Computed values

Task: estimate the r²SCAN result for Ag2AuF in R3m.
Answer: mean Bader effective charge QB of Ag 0.43 e, mean Bader effective charge QB of Au -0.13 e and mean Bader effective charge QB of F -0.74 e

Task: estimate the r²SCAN result for Zn5Ni6Mg in Immm, no. 71.
Answer: mean Bader effective charge QB of Mg 1.58 e, mean Bader effective charge QB of Ni -0.39 e and mean Bader effective charge QB of Zn 0.15 e

Q: What does r²SCAN give for Nb2V2W in Cmcm?
A: The mean Bader effective charge QB of Nb is 0.28 e, the mean Bader effective charge QB of V is 0.22 e and the mean Bader effective charge QB of W is -1.00 e.

Task: estimate the r²SCAN result for Heusler ScPd2Al in Fm-3m.
Answer: mean Bader effective charge QB of Sc 1.64 e, mean Bader effective charge QB of Pd -1.44 e and mean Bader effective charge QB of Al 1.24 e

Q: What does r²SCAN give for Al2Co in Fd-3m, no. 227?
A: The mean Bader effective charge QB of Co is -3.34 e and the mean Bader effective charge QB of Al is 1.67 e.

Q: What does r²SCAN give for VGeSi in P3212?
A: The mean Bader effective charge QB of V is 0.93 e, the mean Bader effective charge QB of Ge is -0.53 e and the mean Bader effective charge QB of Si is -0.40 e.

Q: What does r²SCAN give for La2Mg4NiPt in Amm2?
A: The mean Bader effective charge QB of La is 1.13 e, the mean Bader effective charge QB of Mg is 0.98 e, the mean Bader effective charge QB of Ni is -2.92 e and the mean Bader effective charge QB of Pt is -3.26 e.

Q: What does r²SCAN give for Re2ThK2N6 in C2/m, no. 12?
A: The mean Bader effective charge QB of K is 0.84 e, the mean Bader effective charge QB of Th is 2.67 e, the mean Bader effective charge QB of Re is 1.80 e and the mean Bader effective charge QB of N is -1.32 e.

Task: estimate the r²SCAN result for RhIr2Zn3Ga3 in P-62m.
Answer: mean Bader effective charge QB of Rh -0.93 e, mean Bader effective charge QB of Ir -1.06 e, mean Bader effective charge QB of Zn 0.49 e and mean Bader effective charge QB of Ga 0.53 e

Task: estimate the r²SCAN result for Pt2PdRh in R-3m, no. 166.
Answer: mean Bader effective charge QB of Rh 0.20 e, mean Bader effective charge QB of Pd 0.07 e and mean Bader effective charge QB of Pt -0.14 e

Q: What does r2SCAN+rVV10 give for Tm2PrRb3Se6 in C2/m, no. 12?
A: The mean Bader effective charge QB of Rb is 0.79 e, the mean Bader effective charge QB of Pr is 1.90 e, the mean Bader effective charge QB of Tm is 1.92 e and the mean Bader effective charge QB of Se is -1.35 e.

Task: estimate the r2SCAN+rVV10 result for CeCa3Na2Se6 in C2/m, no. 12.
Answer: mean Bader effective charge QB of Na 0.85 e, mean Bader effective charge QB of Ca 1.49 e, mean Bader effective charge QB of Ce 1.88 e and mean Bader effective charge QB of Se -1.34 e

Q: What does r²SCAN give for Ir2MgPa2 in P4/mbm, no. 127?
A: The mean Bader effective charge QB of Pa is 1.44 e, the mean Bader effective charge QB of Mg is 1.23 e and the mean Bader effective charge QB of Ir is -2.06 e.

Q: What does r2SCAN+U give for PuCuBaO5 in C2/c, no. 15?
A: The mean Bader effective charge QB of Ba is 1.63 e, the mean Bader effective charge QB of Cu is 1.16 e, the mean Bader effective charge QB of Pu is 2.67 e and the mean Bader effective charge QB of O is -1.09 e.

Task: estimate the r2SCAN+rVV10 result for InSbSeS2 in P21/m, no. 11.
Answer: mean Bader effective charge QB of In 1.33 e, mean Bader effective charge QB of Sb 1.20 e, mean Bader effective charge QB of Se -0.72 e and mean Bader effective charge QB of S -0.90 e

Task: estimate the r²SCAN result for Bi3LuO6 in R-3, no. 148.
Answer: mean Bader effective charge QB of Lu 2.20 e, mean Bader effective charge QB of Bi 1.89 e and mean Bader effective charge QB of O -1.31 e